Simulation summary

Calculations on a symmetric Σ7 (321)[$\bar{1}$11] tilt grain boundary in NiAl (CsCl structure) decorated with Ti on Al sites (1.09 solute atoms per nm²) with r2SCAN (remark: not checked against measurements) yield a segregation energy from the same sort of site in bulk NiAl (negative if bound) (most stable site) of -0.35 eV.

With DD-r2SCAN, we obtain for an iron–calcium defect pair ($\mathrm{Fe_{Ga}}$–$\mathrm{Ca_{Ga}}$) in wurtzite gallium mononitride (P6$_3$mc, #186) (in its lowest form at each charge) (remark: not checked against measurements) a transition level above valence band (0/-1) of 0.96 eV, a pressure coefficient of the transition level's height above the valence band (0/-1) of 7 meV/GPa and a pressure coefficient of the transition level's depth below the conduction band (0/-1) of 30 meV/GPa.

Calculations on Al(CH$_3$CH(CH$_2$)CH$_3$)2(C5H5)_ads → Al(CH$_3$CH(CH$_2$)CH$_3$)(C5H5)_ads + CH$_3$CH(CH$_2$)CH$_3$_ads on the Al-terminated Ni$_2$Al$_3$ (10$\bar{1}$1) surface with rev-vdW-DF2 (remark: this method missed its lab check) yield an energy of the transition state relative to the gas-phase reactant of -1.64 eV.

Calculations on SiCl$_3$N(CH$_3$)$_2$* on Si/Ti-terminated Ti$_5$Si$_3$(0001) with r2SCAN+rVV10//rev-vdW-DF2 (remark: the same calculation in rev-vdW-DF2 missed its lab check on binding energies; run without spin, with rev-vdW-DF2's change with spin added; the program warned about an electronic state; some starts fell apart, so it may be short-lived) yield a harmonic free energy of adsorption at 10 Pa (200 °C) of 0.33 eV, a harmonic free energy of adsorption at 10 Pa (300 °C) of 0.63 eV and a harmonic free energy of adsorption at 10 Pa (400 °C) of 0.92 eV.

With HSE06, we obtain for an As vacancy with added N near the interface of Al2O3 on As-terminated GaAs(001) (0.7 Å into the GaAs from interface 1, the upper As-terminated (001) face of GaAs against Al2O3) (remark: one site in one model; one charge is only metastable; this method missed its lab check) a transition level above valence band of GaAs (+1/0) of -0.11 eV.

With r2SCAN on HSE06 geometries, we obtain for a niobium–lanthanum defect pair ($\mathrm{Nb_{Zr}}$–$\mathrm{La_{Zr}}$) in monoclinic zirconium oxide (P2$_1$/c, #14) (charge +1, spin 1/2, about C1 symmetry, nucleus: Zr with 7 O at 2.03 to 2.32 Å, 2.23 Å from the atom with the most spin) (remark: a lower, rearranged state exists) a quadrupole coupling eQVzz/h of ⁹¹Zr of 25.6 MHz and a net spin on the atom (in its Voronoi cell) of 0.004 electrons.

With r2SCAN+rVV10, we obtain for Sr adatom on free-standing single-layer hexagonal BN with a four-atom vacancy (one N plus its three nearest neighbours) whose 6 rim atoms are singly H-terminated (at the transition state for passing through) a shortest Sr-B distance of 2.90 Å and a deformation energy of the sheet of 1.60 eV.

With binary-encounter-Bethe (BEB) theory on Hartree-Fock orbitals with an ωB97M-V threshold, we obtain for gaseous Te(OH)(OEt) (name: ethoxo(hydroxo)tellurium) (remark: this method missed its lab check) a peak total electron-impact ionization cross section of 12.9 Å².

With LAK on r2SCAN geometries, we obtain for an O atom (bonded to 1 Ga and 3 Zn; 3.36 Å from the defect) (the lower in coupling of 2 such) at an O vacancy (charge +2; the missing O was bonded to 2 Ga and 1 Zn; nearest metals Ga at 1.9 Å, Zn at 2.2 Å, Zn at 3.3 Å, Zn at 3.5 Å and Zn at 3.5 Å) in amorphous Ga-Zn-O with Ga:Zn = 1:5 (remark: such values missed their lab check; a learned potential made the glass; includes a lasting rearrangement of the glass) a quadrupole coupling C_Q of ¹⁷O of -3.43 MHz.

Calculations on a Ga atom (bonded to 4 O; 3.57 Å from the defect) at an O vacancy (charge 0; the missing O was bonded to 1 Ga and 3 Zn; nearest metals Zn at 1.2 Å, Ga at 1.4 Å, Zn at 3.0 Å, Zn at 3.2 Å and Ga at 3.2 Å) in amorphous In-Ga-Zn oxide (In:Ga:Zn = 1:3:2) with r2SCAN (remark: such values missed their lab check; a learned potential made the glass; includes a lasting rearrangement of the glass) yield a quadrupole coupling C_Q of ⁷¹Ga of 23.2 MHz and a field-gradient asymmetry η of 0.69.

With G0W0@ωB97X-D3(BJ)//ωB97X-D3(BJ), we obtain for gaseous NbEtCl4 (name: tetrachloro(ethyl)niobium) (remark: not checked against measurements) a binding energy of occupied level 13 (counted from the highest, with levels of like energy grouped) of 15.4 eV, a binding energy of occupied level 14 (counted from the highest, with levels of like energy grouped) of 16.2 eV, a binding energy of occupied level 15 (counted from the highest, with levels of like energy grouped) of 20.7 eV, a binding energy of occupied level 16 (counted from the highest, with levels of like energy grouped) of 24.6 eV, a binding energy of occupied level 17 (counted from the highest, with levels of like energy grouped) of 24.6 eV and a binding energy of occupied level 18 (counted from the highest, with levels of like energy grouped) of 25.1 eV.

Calculations on a Zr atom (bonded to 6 O at 2.07 to 2.29 Å; 2.1 Å from the defect's centre; 4.8 Å into the amorphous ZrO2 from the other interface) at an O vacancy (charge 0; 5.5 Å into the amorphous ZrO2 from the interface) in a stack of amorphous Al$_2$O$_3$ with an amorphous ZrO$_2$ overlayer with r2SCAN ΔSCF on HSE06 geometries (remark: atoms' shifts narrowly missed their lab check; one small model of the interface) yield a core-level Zr 3d binding-energy shift (relative to the same atom without the defect) of -1.10 eV.

With ωB97M-V//r2SCAN+rVV10, we obtain for the etch reaction GaF3(s) + 2 THF(g) → GaF3(THF)2(g) of GaF$_3$ (bulk) (R-3c) (remark: only r2SCAN+rVV10 has a lab check's verdict) an overall reaction energy per atom removed of 0.46 eV.

Calculations on MoO$_2$Br$_2$ on O/Mo(321) at an O precoverage of 10.8 atoms/nm² (1.11 nm² cell) with rev-vdW-DF2 (remark: the layer rearranges into a higher form than its reference, and a lower one may exist) yield a shortest bond from adsorbate Mo to surface Mo of 2.50 Å, a shortest bond from adsorbate Br to surface Mo of 2.67 Å, a shortest bond from adsorbate O to surface Mo of 2.01 Å, a longest Mo-Br bond length within the adsorbate of 2.75 Å and a longest Mo-O bond length within the adsorbate of 2.26 Å.

With PBEsol ΔSCF on r2SCAN+rVV10 geometries, we obtain for a Si atom (in C6H15O6Si; bonded to 3 O, and to O of the surface) of the adsorbed product of the step O-Si(OEt)3* + O3 → O-Si(OEt)2(OCHMe-OOOH)* (earlier: Si(OEt)4 binds at O-H and loses OEt as EtOH) on (101) surface of α-cristobalite SiO$_2$ with a single-silanol density of 4.9 nm⁻² (coverage 0.61 per nm²) (remark: its lab check passed, but had no case like this; the product may have lower forms) a core-level Si 2p3/2 binding energy (from the vacuum level of the adsorbate-free surface, calibrated to one measured line) of 108.48 eV and a core-level Si 2p3/2 binding-energy shift (relative to the substrate's own line) of 0.08 eV.

With r2SCAN + T-matrix and Boltzmann transport, we obtain for cobalt incorporated on the zinc sublattice ($\mathrm{Co_{Zn}}$) in rhombohedral IGZO (R3m, #160) (ordered model, charge +1, 4 unpaired electrons, no free-carrier scattering, 1e20 defects/cm³, averaged over directions) (remark: this method missed its lab check on dopants that give free carriers; the defect's scattering is probably a little low; leaves out scattering by the defect's spin or reorientation; the change in the bonds probably reaches beyond the atoms calculated; the real, disordered material conducts heat much less well) a lattice thermal conductivity at 300 K (free paths limited by boundaries to 20 nm) of 5.39 W/(m K), a lattice thermal conductivity at 300 K (free paths limited by boundaries to 100 nm) of 9.48 W/(m K) and a lattice thermal conductivity at 300 K (free paths limited by boundaries to 1000 nm) of 15.9 W/(m K).

With r2SCAN, we obtain for an added Au atom in hexagonal titanium diboride (P6/mmm, #191) (having taken the site of one B, which it pushed off) a Bader charge of Au of -1.43 e, a magnetic moment of Au of 0 μB, a relaxation volume of 27.5 Å³, a shortest Au-B distance of 2.01 Å and a shortest Au-Ti distance of 2.51 Å.

Calculations on an Ag substitutional on Be in wurtzite beryllium oxide with r2SCAN with HSE06 band edges (remark: less sure for a partly filled d or f shell; the host's gap may be too narrow; this method missed its lab check) yield a transition level above valence band (+1/0) of 1.98 eV, a transition level below conduction band (+1/0) of 7.59 eV, a transition level above valence band (0/-1) of 3.15 eV and a transition level below conduction band (0/-1) of 6.41 eV.

Calculations on Ru on Ge's site in Ge4Se3S (P-1) (an ordered alloy, on the 2i site with 1 S + 2 Se neighbours at a mean 2.53 Å) with DD-RSH-CAM (remark: a charge may not be stable) yield an emission width at 300 K (hole capture at charge -1) of 0.34 eV.

Calculations on scandium incorporated on the molybdenum sublattice ($\mathrm{Sc_{Mo}}$) in tetragonal moly disilicide (I4/mmm, #139) with RPBE on r2SCAN geometries (remark: not checked against measurements; may not be converged with the cell's size) yield a solution energy (against bulk Sc and bulk Mo) of 1.66 eV.

Calculations on a vacancy–scandium defect pair ($\mathrm{V_{O}}$–$\mathrm{Sc_{Hf}}$) in ordered Hf$_{0.5}$Zr$_{0.5}$O$_2$ (Pc, #7) (on the O site with 2 Hf + 2 Zr neighbours at a mean 2.19 Å, net spin 0 μB at charge -1 and 1 μB at charge -2) with DD-r2SCAN (remark: the pair isn't bound at some charges; such values missed their lab check) yield a relaxation energy (charge -1, from the geometry of charge -2) of 0.85 eV, a Huang Rhys factor (charge -1, from the geometry of charge -2) of 20, an effective phonon energy (charge -1, along the -1/-2 configuration coordinate) of 34 meV and an effective phonon energy (charge -2, along the -1/-2 configuration coordinate) of 32 meV.

With r2SCAN, we obtain for Te on As's site next to a vacancy of As in CuAu-I ordered InGaAs2 (P-4m2) (In and Ga in alternate (001) planes (the real alloy is mostly random), charge 0) (remark: such values missed their lab check; one k-point can split like atoms by about 0.3 eV) an initial-state As 3d binding-energy shift from the perfect crystal (one atom 2.9 Å from the defect's centre, the lower in value of 2 sorts there) of -0.12 eV, an initial-state As 3d binding-energy shift from the perfect crystal (one atom 2.9 Å from the defect's centre, the higher in value of 2 sorts there) of 0.04 eV, an initial-state As 3d binding-energy shift from the perfect crystal (one atom 4.5 Å from the defect's centre) of 0.23 eV, an initial-state As 3d binding-energy shift from the perfect crystal (one atom 4.9 Å from the defect's centre) of -0.19 eV, an initial-state As 3d binding-energy shift from the perfect crystal (one atom 5.0 Å from the defect's centre) of -0.27 eV and an initial-state As 3d binding-energy shift from the perfect crystal (mean over 2 atoms 5.4 Å from the defect's centre) of 0.04 eV.

With PBEsol ΔSCF on r2SCAN+rVV10 geometries, we obtain for a surface Ga atom (bonded to 5 O, and to O of the adsorbate; 1.7 Å below the adsorbate-free surface's top heavy atom) beside the adsorbed product of the step O-Sn(NMe2)3* + H2O → O-Sn(NMe2)2(OH)* + HNMe2 (earlier: Sn(NMe2)4 binds at O-H and loses NMe2 as HNMe2) on hydroxylated (010) surface of β-Ga$_2$O$_3$ with OH densities of 5.8 nm⁻² (terminal) and 5.8 nm⁻² (bridging) (coverage 0.73 per nm²) (remark: its lab check passed, but had no case like this; its calibration, in a metal, may not carry over; the product may have lower forms) a core-level Ga 2p3/2 binding energy (from the vacuum level of the adsorbate-free surface, calibrated to one measured line) of 1122.13 eV.

With transition-state theory with Eckart tunneling on ωB97M-V//ωB97X-D3(BJ), we obtain for the gas-phase protolysis Ir(CH2CHCHCH2)Cp + N2H4 → Ir(CH2CHCHCH2)(NH2NH) + CpH (remark: this method missed its lab check on rates) a log10 of the rate constant in cm³ molecule⁻¹ s⁻¹ (100 °C, high-pressure limit) of -36.1, a log10 of the rate constant in cm³ molecule⁻¹ s⁻¹ (200 °C, high-pressure limit) of -31.6, a log10 of the rate constant in cm³ molecule⁻¹ s⁻¹ (300 °C, high-pressure limit) of -28.6 and a log10 of the rate constant in cm³ molecule⁻¹ s⁻¹ (400 °C, high-pressure limit) of -26.5.